{"formula": "Sc4C2AsS", "sg": "P-6m2", "xc": "r2SCAN", "shortest Sc–C distance [angstrom]": 2.32, "shortest Sc–S distance [angstrom]": 2.65, "shortest Sc–As distance [angstrom]": 2.84}
{"formula": "AuPt2Sr2", "sg": "#15", "xc": "r2SCAN", "minimum Pt–Pt interatomic distance [angstrom]": 2.67, "shortest Pt–Au distance [angstrom]": 2.75, "shortest Sr–Pt distance [angstrom]": 3.07}
{"formula": "Cu2Y2Sr2O7", "sg": "#46", "xc": "r2SCAN", "shortest Cu–O distance [angstrom]": 1.90, "shortest Y–O distance [angstrom]": 2.15, "shortest Sr–O distance [angstrom]": 2.59}
{"formula": "HfCu2Li2S4", "sg": "#12", "xc": "r2SCAN", "shortest Cu–S distance [angstrom]": 2.26, "shortest Li–S distance [angstrom]": 2.52, "shortest Hf–S distance [angstrom]": 2.56}
{"formula": "PdRuZrSc", "sg": "#216", "xc": "r2SCAN", "shortest Sc–Pd distance [angstrom]": 2.83, "shortest Sc–Ru distance [angstrom]": 2.83, "shortest Zr–Ru distance [angstrom]": 2.83}
{"formula": "Li2Se2O7", "sg": "#62", "xc": "r2SCAN", "shortest Se–O distance [angstrom]": 1.61, "shortest Li–O distance [angstrom]": 1.96}
{"formula": "Sr2PdAgN", "sg": "P4/mmm", "xc": "r2SCAN", "shortest Pd–N distance [angstrom]": 2.00, "shortest Sr–N distance [angstrom]": 2.65, "shortest Sr–Ag distance [angstrom]": 3.32}
{"formula": "Hf2ZnGe", "sg": "P21/m", "xc": "r2SCAN", "shortest Zn–Ge distance [angstrom]": 2.48, "shortest Hf–Zn distance [angstrom]": 2.73, "shortest Hf–Ge distance [angstrom]": 2.76}
{"formula": "GaAg6Mg2", "sg": "#136", "xc": "r2SCAN", "shortest Ag–Ga distance [angstrom]": 2.71, "shortest Mg–Ag distance [angstrom]": 2.81}
{"formula": "Ba3Bi6GeSe13", "sg": "P21/m", "xc": "r²SCAN+rVV10", "shortest Bi–Se distance [angstrom]": 2.70, "shortest Ge–Se distance [angstrom]": 2.86, "shortest Ba–Se distance [angstrom]": 3.27}
{"formula": "Ag3GeI2F6", "sg": "C2/m", "xc": "r2SCAN", "shortest Ge–F distance [angstrom]": 1.81, "shortest Ag–F distance [angstrom]": 2.59, "shortest Ag–I distance [angstrom]": 2.70}
{"formula": "UCrBr6", "sg": "#12", "xc": "r²SCAN+U+rVV10", "shortest Cr–Br distance [angstrom]": 2.56, "shortest U–Br distance [angstrom]": 2.71}